Computed values

## wurtzite GaN, nearest-neighbor As<sub>N</sub>–Li<sub>Ga</sub> pair, charge +1, spin 1/2, about C1 symmetry, nucleus: Li with 3 N at 1.89 to 2.06 Å, 1 As at 2.32 Å and 3 Ga at 2.41 to 2.58 Å, part of the defect, 2.32 Å from the atom with the most spin
DD-PBE0 on HSE06 geometries results
remark: a lower, rearranged state exists; the sign means little, as η is near 1
quadrupole coupling eQVzz/h of ⁷Li: 0.36 MHz